DFT results

| Compound | Symmetry | Theory | Formation energy [eV/atom] |
|---|---|---|---|
| monoclinic Ba4ZrB9N9F12 | C2, #5 | r2SCAN meta-GGA | -2.69 |
| tetragonal lithium chromium oxide | P4/mmm, #123 | r2SCAN+U | -2.24 |
| monoclinic TaSbO4 | C2/c, #15 | HSE06 hybrid DFT | -2.27 |
| hexagonal thorium beryllium germanide (ThBeGe) | P-6m2, #187 | r2SCAN meta-GGA | -0.70 |